Calculated properties

compound & space group & case & theory & remark & result \\
\hline
Cu3PS4 & I-42m & As substituting for P, 1 in 4 & r²SCAN & - & median energy of the optical transitions 3.953 eV \\
ZnCdRb$_2$F$_6$ & Fm-3m, No. 225 & - & GGA-PBEsol & - & median energy of the optical transitions 13.50 eV \\
Hg$_2$Sn$_4$S$_3$Te$_3$ & Pm, No. 6 & - & evGW0@r²SCAN & - & median energy of the optical transitions 2.626 eV \\
WInTl$_2$O$_3$F$_3$ & R3, No. 146 & - & r²SCANh & - & median energy of the optical transitions 7.026 eV \\
stannous sulfide & P2$_1$/m, No. 11 & - & rev-vdW-DF2 & - & median energy of the optical transitions 2.514 eV \\
Sr$_3$Al$_3$Si$_2$NbO$_{14}$ & P321, No. 150 & - & HSE & - & median energy of the optical transitions 12.25 eV \\
WMn$_3$O$_6$ & R-3, No. 148 & - & GGA-PBEsol & not the ground state; doubtful: two programs disagree under PBEsol & median energy of the optical transitions 2.080 eV \\
SnIrTiNa & F-43m, No. 216 & - & SCAN+rVV10 & - & median energy of the optical transitions 3.065 eV \\
InAlB$_8$P$_6$Sb$_4$ & Pm, No. 6 & - & HSE & - & median energy of the optical transitions 5.556 eV \\
Au$_2$GeO$_3$ & Cc, No. 9 & - & TM & - & median energy of the optical transitions 5.148 eV \\
CuLi$_5$O$_4$ & C2/m, No. 12 & - & N12-SX & - & median energy of the optical transitions 6.286 eV \\
ZrHfSi$_2$O$_8$ & I-4m2, No. 119 & - & HSE & - & median energy of the optical transitions 12.11 eV \\
BiRhS & P2$_1$3, No. 198 & - & HSE06+BSE & - & median energy of the optical transitions 2.435 eV \\
lead(II) zirconate & R-3c, No. 167 & - & SCAN & - & median energy of the optical transitions 6.401 eV \\
Sr2BiNbO6 & R3 & neutral O interstitial, 30-atom cell & r²SCAN & - & median energy of the optical transitions 6.769 eV \\
Zr$_2$TiHfS$_8$ & C2, No. 5 & - & HSE06+D3 & - & median energy of the optical transitions 5.128 eV; energy of mixing from HfZrS4 and TiZrS4 in the C2/c structure 4.574 meV/atom \\